DFT results

gold cobalt arsenide AuCoAs$_{2}$ [P$\bar{3}$m1], neutral As vacancy, 36 atoms per supercell by rSCAN -> average DOS within approximately ±0.4 eV of the Fermi level 0.649 states/eV per atom